Within rev-vdW-DF2, Ru substituting for one Si atom at a depth of 3.2 Å in Si-terminated Mo3Si(110) is found to have a signed vertical distance of Ru above the clean slab's top atoms of -3.18 angstrom, an off-centre displacement of the ruthenium atom of 0.05 angstrom, a shortest Ru–Mo distance of 2.66 angstrom, a Bader charge on Ru of -0.76 e and a maximum atomic displacement d_max in the host of 0.07 angstrom.